Computed values

Formula  Symmetry  System  Method  DOS near E$_{F}$ (about ±0.4 eV) [states/eV per atom]
Hf$_{3}$Si$_{3}$P$_{8}$  Imm2  -  optB88-vdW  0.301
Cu$_{6}$AlSn  Pmm2  -  PBEsol  0.286
TiMoN$_{2}$  P$\bar{6}$m2  C replacing N, +0.8% equibiaxial strain parallel to (0001), C doping level 25%  PBE  0.457
PdNiGeSi  P2$_{1}$  Cu replacing Ni, sublattice concentration 1/8  AM05  0.350